Computed values

When W2V2SSe7 (P3m1) is calculated with TASK, the mean density of states in a window of roughly ±0.4 eV centred on E_F is 0.138 states/eV per atom, the spin polarisation near the Fermi level is 47.23 % and the largest on-site spin moment is 1.344 Bohr magnetons.